Calculated properties

- the reaction Pt(CH3)3(Cp)* → Pt(CH3)3* + (Cp)* on Si-terminated PtSi(011) (axes b < a < c): rev-vdW-DF2 (remark: this method puts whole depositions too far uphill) energy of reaction with all species adsorbed separately -1.96 eV
- a-Al₂O₃ (7.2 OH/nm²), reaction [C5H7O2]* + Hf(NMe2)4 → NMe2* + [C5H7O2]Hf(NMe2)3* (Hf(NMe2)4 = tetrakis(dimethylamido)hafnium) at a full inhibitor layer of acetylacetone (enol) (bound by Hacac + OH* → C5H7O2* + H2O; 3.6 per nm²), surface cell area 1.11 nm²: HSE06-D3(BJ)//r²SCAN+rVV10 (remark: not checked against measurements; one patch of a glass that a learned potential made; the slab has a lower form) reaction energy from the separated reactants to the adsorbed products 0.19 eV
- SiH₂F* → SiH₂* + F* on the Si-terminated tetragonal MoSi₂(112) surface: r²SCAN+rVV10//rev-vdW-DF2 (remark: not checked against measurements) energy of reaction with all species adsorbed separately -0.56 eV
- non-crystalline Hf₂Si₂O₅N₂, reaction Si-N + H2O → Si-OH + H-N of one molecule with one Si-N bond, attack at Si bearing 2 O and 2 N, one 1.7 Å bond chosen as representative, leaving N attached to 3 Si with its other bonds 122° and 123° from it: r²SCAN on r²SCAN+rVV10 geometries (remark: the same calculation in r2SCAN+rVV10 missed its lab check on reaction energies; a learned potential made the glass; other bonds change too; the search is unsure in glasses with a metal; the attacked bond doesn't fully break) energy of reaction from the separated gas molecule and glass, negative when energetically favored 0.54 eV
- bare molybdenum(110), reaction MoOCl4 → MoOCl3* + Cl* at a full inhibitor layer of bis(dimethylamino)dimethylsilane (bound by SiMe2(NMe2)2 → SiC6H17N2* + ½ H2; 2.0 per nm²), surface cell area 1.54 nm²: rev-vdW-DF2//r²SCAN+rVV10 (remark: not checked against measurements; a product has no bond to the surface, and might desorb; the inhibitors move aside, over an unknown barrier) reaction energy from the separated reactants to the adsorbed products -2.84 eV
- the reaction Zn(hfac)* → Zn* + hfac* on Ir(111), hfac: hexafluoroacetylacetonate: rev-vdW-DF2 (remark: this method puts whole depositions too far uphill) energy of reaction with all species adsorbed separately 0.32 eV
- H-covered Ru(0001) (1 ML, fcc sites), reaction MoCl5 → MoCl4* + Cl*, surface cell area 1.01 nm²: optB88-vdW//r²SCAN+rVV10 (remark: not checked against measurements) reaction energy before product desorption, relative to the separated reactants, with the surface annealed -0.81 eV
- clean InN (101̄0), reaction Ga (adatom) + In (top layer) → Ga (top layer) + In (adatom) (an adatom's exchange into the top layer), 1.61 nm² supercell: RPBE//r²SCAN+rVV10 (remark: not checked against measurements) reaction energy -1.04 eV, ΔE_rxn, product at the best site found -1.27 eV
- a-HfO₂ (6.7 OH/nm²), reaction [C4H4N]* + HfCp(NMe2)3 → NMe2* + [C4H4N]Hf(C5H5)(NMe2)2 (HfCp(NMe2)3 = (cyclopentadienyl)tris(dimethylamido)hafnium) at a full inhibitor layer of pyrrole (bound by pyrrole + OH* → C4H4N* + H2O; 3.3 per nm²), less one molecule per cell,, surface cell area 1.19 nm²: optB88-vdW//r²SCAN+rVV10 (remark: not checked against measurements; one patch of a glass that a learned potential made) reaction energy from the separated reactants to the adsorbed products -1.43 eV, reaction energy between isolated reactants and isolated products -0.06 eV
- the reaction SiClF* → SiCl* + F* on Si-terminated NbSi2(10-12): RPBE//rev-vdW-DF2 (remark: not checked against measurements) energy of reaction with all species adsorbed separately -0.24 eV
- Al(N(CH₃)₂)Cl₂* decomposition to Al(N(CH₃)₂)Cl* + Cl* over the Al/Sc-terminated (111) surface of Al₃Sc: RPBE//rev-vdW-DF2 (remark: this method puts whole depositions too far uphill) energy of reaction with all species adsorbed separately -0.10 eV
- dissociation of adsorbed CH₃CHCH₂N(CH₃)CH₃ into adsorbed CH₃N(CH₃)CH₂CHCH₂ and H on the Ni/Si-terminated NiSi(111) surface: RPBE//rev-vdW-DF2 (remark: not checked against measurements) energy of reaction with all species adsorbed separately 0.04 eV
- Ru–ring bond cleavage on Al-terminated RuAl(100) (Ru(cyclo[CH₂CHCHCHCHCH])(CO)₃* → Ru(CO)₃* + cyclo[CH₂CHCHCHCHCH]*): optB88-vdW//rev-vdW-DF2 (remark: this method puts whole depositions too far uphill) energy of reaction with all species adsorbed separately -1.98 eV
- reaction Cu(Cp)* + O* → Cu* + cyclo[CH(O)CHCHCHCH]* on Cu(111): rev-vdW-DF2 (remark: this method puts whole depositions too far uphill) energy of reaction with all species adsorbed separately 0.81 eV
- porous carbon-doped oxide (SiCOH) with a methyl-to-silicon ratio of 2:3 (Si₂₇C₁₈O₄₅H₅₄ supercell), reaction Si-CH3 + H2 → Si-H + CH4 of one molecule with one Si-CH3 bond, arithmetic mean across 3 typical bonds: r²SCAN+rVV10 (remark: this method missed its lab check on reaction energies; the glass is a bond-switching model) reaction energy (relative to the gas-phase molecule and pristine glass, by-product in the gas phase, negative if exothermic) -0.02 eV
- otherwise clean germanium (001)-(2×1) surface whose top atomic layer is silicon, reaction Cl* + H* → HCl(g) (recombinative desorption) at neighbouring atoms of two dimers in one row (Si-Cl and Si-H), 2.56 nm² supercell: rev-vdW-DF2//r²SCAN+rVV10 (remark: not checked against measurements; a state with two lone dangling bonds may have a lower, spin-polarized form) reaction energy to the separated products 2.27 eV, E_rxn, adsorbed final state, no desorption 1.94 eV, desorption energy of the gas-phase product 0.34 eV
- the reaction Ti(N(CH3)2)2Cl2* → Ti(N(CH3)2)2Cl* + Cl* on N/Ti-terminated TiN(100): rev-vdW-DF2 (remark: this method puts whole depositions too far uphill) energy of reaction with all species adsorbed separately 0.94 eV
- reaction HCl* + O* → OH* + Cl* on Si-terminated TaSi₂(101̄2): rev-vdW-DF2 (remark: not checked against measurements; the surface itself rearranges) energy of reaction with all species adsorbed separately -0.73 eV
- reaction Al(N(CH3)2)2(CH3O)* → Al(N(CH3)2)2* + CH3O* on Al-terminated Al3Ta(110): r²SCAN+rVV10//rev-vdW-DF2 (remark: this method puts whole depositions too far uphill) energy of reaction with all species adsorbed separately 0.65 eV
- the reaction Ta(N(CH3)2)2* + H* → Ta(N(CH3)2)* + HN(CH3)2* on N-terminated ε-TaN(10-11): r²SCAN+rVV10//rev-vdW-DF2 (remark: this method puts whole depositions too far uphill) energy of reaction with all species adsorbed separately 1.13 eV
- the reaction Al(CH3)3F* + TiF3* → Al(CH3)2F* + Ti(CH3)F3* on Al-terminated Al3Ti(110): optB88-vdW//rev-vdW-DF2 (remark: this method puts whole depositions too far uphill) energy of reaction with all species adsorbed separately -0.89 eV
- borophosphosilicate glass with three B and two P to 14 Si (modelled as Si28B6P4O75), reaction P-O + H2O → P-OH + H-O of one molecule with one P-O bond, mean over 3 typical bonds: r²SCAN+rVV10 (remark: this method missed its lab check on reaction energies; the glass is a bond-switching model) energy of reaction from the separated gas molecule and glass, negative when energetically favored -0.51 eV
- the reaction Co(acac)* + O* → Co* + CH3C(O)2CHC(CH3)O* on Co(0001), acac: acetylacetonate: RPBE//rev-vdW-DF2 (remark: this method puts whole depositions too far uphill) energy of reaction with all species adsorbed separately 0.85 eV
- the reaction HCOO* → HCO* + O* on Rh(111): optB88-vdW//rev-vdW-DF2 (remark: not checked against measurements) energy of reaction with all species adsorbed separately 0.36 eV
- adsorbate-free Ta(110), etch step HBr(g) → Br (on 3 Ta) + H (on 3 Ta) (HBr breaking its H-Br bond), 1.23 nm² supercell: RPBE//r²SCAN+rVV10 (remark: not checked against measurements) energy change from the separated reactants to the product -2.92 eV
- formation of Al(Me-amd)(C₂H₅)* and C₂H₅* from Al(Me-amd)(C₂H₅)₂* at the Al/Rh-terminated (110) surface of RhAl, Me-amd: N,N'-dimethylacetamidinate: optB88-vdW//rev-vdW-DF2 (remark: this method puts whole depositions too far uphill) energy of reaction with all species adsorbed separately -0.31 eV
- elementary step CH₃NH* + * → CH₃* + NH* on Si-terminated Mo₅Si₃(110): r²SCAN+rVV10//rev-vdW-DF2 (remark: not checked against measurements) energy of reaction with all species adsorbed separately -0.49 eV
- conversion of the ring species cyclo[CH₂CH₂CH₂CH₂CH]* to cyclo[CH₂CH₂CH₂CHCH]* with release of H* onto Co/Si-terminated CoSi₂(110): optB88-vdW//rev-vdW-DF2 (remark: not checked against measurements) energy of reaction with all species adsorbed separately -0.13 eV
- elementary step AlH(CH₃)* → AlH* + CH₃* on NiAl(110) with mixed Al/Ni termination: RPBE//rev-vdW-DF2 (remark: this method puts whole depositions too far uphill) energy of reaction with all species adsorbed separately 1.09 eV
- the reaction Co(EtCp)2* → Co(cyclo[C(CHCH3)CHCHCHCH])(EtCp)* + H* on Al/Co-terminated CoAl(110): r²SCAN+rVV10//rev-vdW-DF2 (remark: this method puts whole depositions too far uphill; the slab's lower magnetic state isn't used) energy of reaction with all species adsorbed separately -0.93 eV
- hydrogenated amorphous silicon carbide (SiC:H) with 42% H (modelled as Si40C44H60), reaction Si-H + H2O → Si-OH + H2 of one molecule with one Si-H bond, at one 1.48 Å bond picked as typical, with the attacked Si bonded to H at 1.48, C at 1.92, C at 1.93 and C at 2.03 Å, and the leaving H to 1 Si: rev-vdW-DF2 on r²SCAN+rVV10 geometries (remark: the same calculation in r2SCAN+rVV10 missed its lab check on reaction energies; the glass is a bond-switching model) reaction energy (relative to the gas-phase molecule and pristine glass, by-product in the gas phase, negative if exothermic) -0.59 eV
- SiF₃* -> SiF₂* + F* on δ-Ni₂Si(100) with Ni termination, in the b < a < c setting: RPBE//rev-vdW-DF2 (remark: not checked against measurements) energy of reaction with all species adsorbed separately 0.64 eV